DFT results

Crystal	Space group	System	Functional	Result
HfTi2Mn2H2	I4/mmm	double counting: fixed, bands: r2scan, kelvin: 600	r²SCAN+DMFT at 600 K with a fixed double counting, paramagnetic	DMFT-calculated electronic gap of the paramagnet 0.0 eV; DMFT mass enhancement 1.38; Sommerfeld coefficient γ per formula unit from DMFT 16.4 mJ/(mol K²); largest long-lived local moment along one axis in paramagnetic DMFT 0.47 Bohr magnetons; highest DMFT-calculated instantaneous local moment along the quantization axis 1.88 Bohr magnetons
Mg4Y2C3Se	P2_1/m, no. 11	-	DFT (r2SCAN)	crystallographic density Dx 3.66 g/cm³; formation energy with respect to competing phases 104 meV per atom; cohesive energy 4.51 eV atom⁻¹; DOS at EF 0.19 per eV per atom
Sc2Fe2OF10	Fmmm, no. 69	-	the RPA on the spins' coupling (on r²SCAN+U's orbitals)	RPA energy gain of ferromagnetic over antiparallel alignment -246 meV per magnetic atom
BiAlCdSe	P3m1, no. 156	-	G0W0 from HSE06 with spin-orbit coupling	signed inversion gap at the G0W0 level (negative when bands are inverted) 0.01 eV; lasting inversion energy E_inv at the G_0W_0 level 0.01 eV